DFT results

Crystal, Symmetry, Functional, Calculated E_g (direct) [eV], Calculated fundamental gap including spin–orbit effects [eV]
Ge2Te3, C2/c, HSE06 hybrid DFT, 0.96, 0.70